Calculated properties

Formula & Space group & System & Method & Remark & Result \\
\hline
Al3GaSe4 & - & sheet & hybrid DFT (HSE06) & - & calculated band gap 2.76 eV \\
ordered In0.5Ga0.5N & Cm & (010) face, 8.4 Å thick & HSE06@PBE & - & conduction band minimum below the vacuum level 4.47 eV \\
BiSb5Te9 & Cm & ultrathin sheet, 1 monolayer & PBE+D3(BJ) & - & nearest-neighbor distance averaged over all atoms 3.023 Å; thickness between the outermost atoms 7.496 Å; length of lattice vector a 4.252 Å; b-axis lattice constant 22.14 Å \\
CoRh & P-6m2 & +2% biaxial strain in the (0001) plane & DFT (PBEsol) & - & length of lattice vector a 2.672 Å; cell length c 4.087 Å \\
HgPdCs2ICl5 & I4mm & - & PW91 & - & V/N 33.5 A^3/atom \\
PdTh & Pnma & Pt substitutional on Pd (Pt_Pd), substituted fraction x = 1/16 & PET-OMat-S (machine-learned potential) & - & substitution energy E_sub -0.92 eV \\
PbSnSTe & Cm & (010) face, 4.4 Å thick & DFT (r2SCAN) & doubtful: it includes the strain energy of another functional's geometry & γ_surf 0.17 J/m2 \\
SrBa3Li2Na2H12 & P-4m2 & neutral missing Li atom (v_Li), 40-atom cell, μ_i = μ_i(pure element) & DFT (PBE) & - & ΔE_f 3.62 eV \\